| Compound | Space group | Method | Result |
|---|---|---|---|
| MnFe5 | P6/mmm | PET-OMat-S (machine-learned potential) | C44 64.79 GPa; maximum phonon frequency at Γ (simulation cell) 294.1 cm⁻¹; isotropic Poisson ratio (VRH) 0.141; longitudinal sound velocity vl (polycrystalline) 4.873 km/s; vt (polycrystal) 3.150 km/s; Debye temperature from elastic constants 466.0 K |
| In4CuPd2 | R-3m | SevenNet-l3i5 (machine-learned potential) | C44 13.35 GPa; isotropic Poisson ratio (VRH) 0.433 |
| InPtMg | I4mm | MACE-MPA-0 (machine-learned potential) | C44 50.95 GPa; isotropic Poisson ratio (VRH) 0.361 |
| Zn5Ag4Pd | P4/mmm | MACE-MPA-0 (machine-learned potential) | C44 50.11 GPa; isotropic Poisson ratio (VRH) 0.393 |
| ZnCd4S5 | I-4 | Stillinger-Weber (force field) | C44 41.94 GPa; isotropic Poisson ratio (VRH) 0.249; longitudinal sound velocity vl (polycrystalline) 4.908 km/s; vt (polycrystal) 2.836 km/s; Debye temperature from elastic constants 325.9 K |
| NiPtY | P-62m | PET-OMat-S (machine-learned potential) | C44 50.79 GPa; isotropic Poisson ratio (VRH) 0.347; longitudinal sound velocity vl (polycrystalline) 4.166 km/s; vt (polycrystal) 2.014 km/s; Debye temperature from elastic constants 258.6 K |
| Bi2Se3 | Cm | SevenNet-0+D3(BJ) (machine-learned potential) | C44 14.34 GPa; isotropic Poisson ratio (VRH) 0.351 |
| IrPdCo2Si2 | P4mm | SevenNet-l3i5 (machine-learned potential) | C44 70.84 GPa; isotropic Poisson ratio (VRH) 0.383; longitudinal sound velocity vl (polycrystalline) 5.517 km/s; vt (polycrystal) 2.405 km/s; Debye temperature from elastic constants 347.7 K |
| Ni5Fe2Cr | I4/mmm | PET-OMat-S (machine-learned potential) | C44 129.7 GPa; isotropic Poisson ratio (VRH) 0.272; longitudinal sound velocity vl (polycrystalline) 5.896 km/s; vt (polycrystal) 3.302 km/s; Debye temperature from elastic constants 489.3 K |
| CuSr2Sb | I4/mmm | optB88-vdW | C44 18.70 GPa; isotropic Poisson ratio (VRH) 0.239; longitudinal sound velocity vl (polycrystalline) 3.617 km/s; vt (polycrystal) 2.117 km/s; Debye temperature from elastic constants 224.6 K |
| Ta4C2SbAs | P-6m2 | SevenNet-0 (machine-learned potential) | C44 44.25 GPa; isotropic Poisson ratio (VRH) 0.377; longitudinal sound velocity vl (polycrystalline) 4.371 km/s; vt (polycrystal) 1.942 km/s; Debye temperature from elastic constants 263.4 K |
| NiPd5 | R32 | MEAM (force field) | C44 42.39 GPa; isotropic Poisson ratio (VRH) 0.369; longitudinal sound velocity vl (polycrystalline) 4.796 km/s; vt (polycrystal) 2.184 km/s; Debye temperature from elastic constants 302.2 K |
| W12AlNb2 | I4/m | SevenNet-l3i5 (machine-learned potential) | C44 78.53 GPa; maximum phonon frequency at Γ (simulation cell) 293.2 cm⁻¹; energy of mixing ΔE_mix (reference states: AlW4 and NbW4, both in space group I4/m) -6.688 meV/atom; isotropic Poisson ratio (VRH) 0.376; longitudinal sound velocity vl (polycrystalline) 4.846 km/s; vt (polycrystal) 2.160 km/s |
| CuK2Rb3As2 | R-3m | DFT (r2SCAN) | C44 4.73 GPa; isotropic Poisson ratio (VRH) 0.295; longitudinal sound velocity vl (polycrystalline) 2.992 km/s; vt (polycrystal) 1.612 km/s; Debye temperature from elastic constants 167.5 K |
| HfTa2WC4 | R3m | PET-OMat-S (machine-learned potential) | C44 221.8 GPa; isotropic Poisson ratio (VRH) 0.249 |
| AuSrP | I41md | MACE-MPA-0 (machine-learned potential) | C44 24.62 GPa; isotropic Poisson ratio (VRH) 0.294; longitudinal sound velocity vl (polycrystalline) 3.705 km/s; vt (polycrystal) 2.002 km/s; Debye temperature from elastic constants 232.0 K |